Calculated properties

| Compound | Space group | Case | Theory | Remark | Result |
|---|---|---|---|---|---|
| NbCo$_{2}$Ni | R-3m | - | r²SCAN | doubtful | lowest optical phonon at the zone centre (negative if imaginary) 126.9 cm⁻¹ |
| Pd5Al2 | C2/c | (001) surface, 3.6 Å film | EAM (force field) | - | surface energy 1.84 J/m2 |
| SrNiCuGa | R3m | Ca atom occupying a Sr lattice site, on 1 of 8 sublattice sites | HSE | - | density of states within about 0.4 eV of the Fermi level 0.406 states/eV per atom |
| GaAl$_{4}$BN$_{6}$ | P3 | neutral missing B atom, cell size N$_{atoms}$ = 72 | GGA-PBEsol | - | net spin moment of the cell 3 μB; largest spin moment on one atom 0.493 μB |
| La$_{3}$Ti$_{4}$O$_{12}$ | Amm2 | neutral antisite Ti on the La sublattice (site 2 of 3), 38-atom simulation cell, with respect to the elemental phases | r²SCAN | - | formation energy 4.19 eV |
| Sr$_{6}$RhSb$_{2}$ | P-62m | (10-10) slab, film thickness 15.0 Å | GGA-PBEsol | - | work function 2.52 eV |
| inverse Heusler Mn$_{2}$CoAl | - | - | PET-OMat-S (machine-learned potential) | - | volume 11.6 Å³/atom |
| Sn$_{2}$PtS$_{4}$Se$_{2}$ | Cm | 2D slab, 2L | HISS | doubtful | ionization potential 6.91 eV |
| GaAl$_{4}$P$_{4}$As | Cm | - | HSE | - | lattice constant a 12.92 Å; lattice constant b 3.896 Å; lattice constant c 9.542 Å; density 2.991 g/cm³; mean distance to the nearest neighbour 2.375 Å; β of the conventional cell 119.5 ° |
| InGaS2Se | Cmc21 | sheet, 1 layer | r2SCAN+D3(BJ)-ATM | - | ionization potential 6.89 eV |
| CsKCdSn | Amm2 | - | HSE | - | computed widest gap near the Fermi level 0.498 eV; computed gap between filled and empty levels 0.498 eV |
| LuCuO$_{2}$ | R-3m | (11-20) slab, film thickness 3.4 Å | GGA-PBEsol | - | ionization potential 4.95 eV |